Computed values

MgTa2O6 (Cmmm) | RPBE (remark: doubtful: it includes the strain energy of another functional's geometry) | E_f -2.61 eV atom⁻¹